Within DD-PBE0 on HSE06 geometries, zinc replacing lanthanum (Zn$_{\mathrm{La}}$) in A-La$_2$O$_3$ (spin-3/2 defect with charge +2 in a roughly C_3v configuration) (remark: a lower, rearranged state exists; the ground state is unsure) is found to have a combined contribution of all lanthanum atoms to the net spin magnetisation of -0.02 electrons, a combined contribution of all oxygen atoms to the net spin magnetisation of 3.03 electrons and a combined contribution of all zinc atoms to the net spin magnetisation of -0.01 electrons.